Simulation summary

Crystal & Space group & Theory & Relative increase in electrical resistivity with temperature at 300 K [% per K] & ρ(77 K) [μΩ·cm] & Resistivity of a 8 nm nanowire along the most favorable of the three axes at 300 K [μΩ·cm] & Current-weighted carrier mean free path ℓ (300 K) [nm] & Drude relaxation time at 300 K [fs] & Wiedemann–Franz electronic thermal conductivity at 300 K [W/(m·K)] \\
\hline
Pt$_2$Te & P6$_3$/mmc & DFT-r2SCAN & 0.35 & 3.0 & 22 & 7.7 & 8.3 & 48 \\
Mo$_2$WV$_2$ & R$\bar{3}$m & DFT-r2SCAN & 0.39 & 0.73 & 17 & 13 & 18 & 100 \\
CaPd4Si2 & P42/mnm & DFT-r2SCAN & 0.37 & 3.4 & 26 & 6.3 & 10 & 33 \\
C15 Laves phase Pt$_2$Ba & - & DFT-r2SCAN & 0.34 & 6.3 & 60 & 8.9 & 15 & 25 \\
Li4Pr3Ge4 & Immm & DFT-r2SCAN & 0.36 & 7.0 & 47 & 9.4 & 16 & 17 \\
Sc$_2$BaSb$_2$O & P4/mmm & PBEsol + spin-orbit coupling & 0.39 & 6.7 & 50 & 9.6 & 20 & 14 \\
SnNi$_2$Pr$_2$ & Immm & DFT-r2SCAN & 0.34 & 12 & 62 & 3.9 & 8.4 & 13 \\
Mg4RhPtSi2 & P-6m2 & DFT-r2SCAN & 0.39 & 0.99 & 14 & 26 & 26 & 91 \\